Computed values

Task: estimate the r²SCAN result for interstitial Ni in Hf2Se (space group P63/mmc).
Answer: Ni binding energy (one added atom) -1.00 eV, volume occupied by a single inserted Ni atom 16.6 Å^3 and net cell magnetic moment change ΔM for one added Ni atom 0.00 μ_B

Task: estimate the r2SCAN+rVV10 result for interstitial Ni in Hg2CdSe3 (space group Cc).
Answer: Ni binding energy (one added atom) -1.26 eV, volume occupied by a single inserted Ni atom 5.2 Å^3 and net cell magnetic moment change ΔM for one added Ni atom 0.06 μ_B

Q: What does r²SCAN give for an interstitial Ni atom in monoclinic SrGa<sub>4</sub>O<sub>7</sub> (space group C2/c)?
A: The Ni binding energy (one added atom) is -2.50 eV, the volume occupied by a single inserted Ni atom is 3.3 Å^3 and the net cell magnetic moment change ΔM for one added Ni atom is 0.00 μ_B.

Task: estimate the r²SCAN result for an interstitial Ni atom in monoclinic ZnRuO<sub>4</sub> (space group P2/c) (remark: may include the filling of a band).
Answer: Ni binding energy (one added atom) 2.34 eV